Simulation summary

| Crystal | Space group | System | Method | Result |
|---|---|---|---|---|
| Cu₄Ag₂Ni | I4mm, #107 | at 16 GPa | GGA-PBE | density of states within about 0.2 eV of the Fermi energy 0.325 states/eV per atom |
| NbAs (niobium monoarsenide) | I4₁md, #109 | - | optB88-vdW | lowest zone-centre optic mode frequency (negative when imaginary) 144.0 1/cm |